DFT results

orthorhombic Ag$_3$Sr (#59)
functional: r²SCAN+SOC
density of states within about 0.2 eV of the Fermi energy: 0.356 states/eV per atom
ΔE relative to R$\bar{3}$m: -0.83 meV atom⁻¹

rhombohedral In$_2$Cu$_2$Mg$_3$ (#166)
functional: PBEsol
density of states within about 0.2 eV of the Fermi energy: 0.288 states/eV per atom
polycrystalline shear modulus in the Voigt-Reuss-Hill approximation: 21.20 GPa
polycrystalline Young's modulus (Hill): 57.01 GPa
C11: 113.8 GPa
C12: 75.58 GPa
C13: 30.21 GPa

tetragonal ordered Sn$_{0.625}$Ge$_{0.375}$O (#99), biaxially strained by +1.5% in the (001) plane
functional: HSE06@PBE
calculated minimum vertical band gap: 1.240 eV

monoclinic MoCa$_3$O$_6$ (#12)
functional: HSE06
remark: doubtful
hole conductivity effective mass (directional harmonic mean): 5.832 m₀

rhombohedral As$_{10}$Te$_3$ (#166), at 1.5 GPa
functional: r²SCAN+D3(BJ)
cell volume per atom: 22.9 Å³ per atom

monoclinic GaAl$_3$BP$_5$ (#8), uniaxial strain ∥ [001]: +2%
functional: r2SCAN
calculated minimum vertical band gap: 1.446 eV

trigonal PtSnTiS$_6$ (#156)
functional: LDA
calculated band gap: 0.28 eV

SbOI3 (C2/m)
functional: MACE-MPA-0 (machine-learned potential)
remark: doubtful: it includes the strain energy of another functional's geometry
formation energy from the elements: -0.41 eV per atom